Crystal  Symmetry  Case  Functional  Result
Ce2Ni2Sn  Immm  -  PBEsol+SOC  density of states within about 0.2 eV of the Fermi level 2.304 states/eV per atom; largest spin moment on one atom 0.281 μB; largest orbital moment on one atom, in size 0.185 μB
GdPtP  -  (11-20) thin film, about 10 Å thick  HSE06  density of states within about 0.2 eV of the Fermi level 0.198 states/eV per atom; spin polarisation near the Fermi level 11.28 %; largest spin moment on one atom 7.125 μB
Na₂TcI₆  R-3, rhombohedral  2D sheet, 1 layer  LDA  density of states within about 0.2 eV of the Fermi level 1.490 states/eV per atom
rock-salt InAs  Fm-3m  (110) surface, 4.0 Å film  r2SCAN+SOC  density of states within about 0.2 eV of the Fermi level 0.307 states/eV per atom
FeZn₂ (001)  Cmcm, orthorhombic  10.5 Å film  HISS  density of states within about 0.2 eV of the Fermi level 0.293 states/eV per atom; largest spin moment on one atom 3.361 μB
Ti₆RhCu (100)  I4/mmm, tetragonal  8.5 Å film  PBEsol  density of states within about 0.2 eV of the Fermi level 1.368 states/eV per atom
MoRh₂Zn (110)  P4/mmm, tetragonal  5.9 Å film  r2SCAN+rVV10  density of states within about 0.2 eV of the Fermi level 0.977 states/eV per atom
CaLaCuGa  F-43m  (110) surface, 12.8 Å film  LDA  density of states within about 0.2 eV of the Fermi level 0.735 states/eV per atom